DFT results

crystal	space group	system	functional	remark	ρ(300 K) [μΩ·cm]
SnNbTiC	P6<sub>3</sub>mc	in the unit cell of TiNbGaC	r2SCAN meta-GGA	-	17
NiYSi	P4/nmm	-	r2SCAN meta-GGA	-	76
Y<sub>4</sub>NO<sub>3</sub>	Pm-3m	-	r2SCAN meta-GGA	-	24
Zn<sub>3</sub>Pd	Cmcm	-	DFT (PBEsol)	-	10
Ga<sub>2</sub>Ni<sub>2</sub>LaMg	P-3m1	-	r2SCAN meta-GGA	-	27
AlAuTi	P-62m	in the unit cell of TiIrAl	DFT (PBEsol)	-	120
Zr<sub>2</sub>Hf<sub>2</sub>C	P-3m1	-	DFT (PBEsol)	-	51
GaV<sub>4</sub>C<sub>2</sub>As	P-6m2	-	DFT (PBEsol)	-	28
TiAuIn	P63/mmc	-	DFT (PBEsol)	-	40
Ni2Ga2Sn	P-3m1	-	r2SCAN meta-GGA	-	11
In2NAs	P3m1	+3% biaxial strain in the (10-10) plane, other dimensions held	DFT (PBEsol)	-	57
Ga<sub>2</sub>Ag<sub>2</sub>MgSr	P-3m1	-	r2SCAN meta-GGA	-	16
TiPS	P4/nmm	-	DFT (PBEsol)	-	45
ordered NiGa<sub>0.5</sub>Al<sub>0.5</sub>	P6<sub>3</sub>/mmc	-	DFT (PBEsol)	-	7
Ga<sub>2</sub>Zr<sub>3</sub>Sc	P-4m2	-	r2SCAN meta-GGA	-	56
TiMo6	R-3m	on the lattice of VMo6	r2SCAN meta-GGA	-	6
Cu<sub>2</sub>CaSiAs	I4mm	-	DFT (PBEsol)	-	12
IrV	Cmcm	-	DFT (PBEsol)	doubtful	74
Sc6Sn2C	P-3m1	on the lattice of Sc6Sn2O	r2SCAN meta-GGA	-	67
Zn<sub>3</sub>Ta	P4/mmm	-	DFT (PBEsol)	-	12
CuNiTe	F-43m	-	DFT (PBEsol)	-	17
MgSr2Zn	Fm-3m	on the lattice of MgLa2Zn	r2SCAN meta-GGA	-	29
MoVSi<sub>2</sub>	Pmm2	in the unit cell of TiMoSi<sub>2</sub>	r2SCAN meta-GGA	-	26
Pt<sub>2</sub>IrW<sub>3</sub>	P4/mmm	-	DFT (PBEsol)	-	23